Computed values

single W-for-Si substitution in the top atomic plane of the Si/Ti-terminated C54-TiSi₂(131) slab, axis convention a < b < c by r2SCAN+rVV10 on rescaled rev-vdW-DF2 geometries (remark: the same calculation in rev-vdW-DF2 missed its lab check on pure metals) => W-for-Si substitution energy vs. solid tungsten and silicon 2.39 eV, solute segregation energy (zero at the corresponding site 4.6 Å deep, negative where this site is more stable) 0.29 eV